With HISS+SOC, we obtain for C6FI2N3O6 (C2) a theoretical band gap of 2.95 eV. Calculations on Sn2ZrPbO6 (P4mm) (at 2.5 GPa) with SCAN yield a theoretical band gap of 2.08 eV. With r2SCAN meta-GGA, we obtain for ScCo2C (P6222) (+2.4% uniaxial strain along [1-100], other dimensions held) a theoretical band gap of 0.00 eV. Calculations on ilmenite CdSnO3 (R-3) (-1% uniaxial strain along [11-20]) with r2SCAN meta-GGA yield a theoretical band gap of 1.82 eV. In the lab, unstrained CdSnO3 (ilmenite, R-3) shows a band gap of 3.07 eV.